Calculated properties

tetragonal CaMgSi2N4 [I-4, tetragonal]; DFT-PBEsol; min. optical phonon freq. at Γ (imag. as negative) 195.7 1/cm; average high-frequency dielectric constant 4.907; mean long-wavelength refractive index 2.215; birefringence n∥ − n⊥ relative to the optic axis 0.027